With r2SCAN, we obtain for Mg2RuZn intermetallic (Imm2) a bulk modulus K of 89 GPa.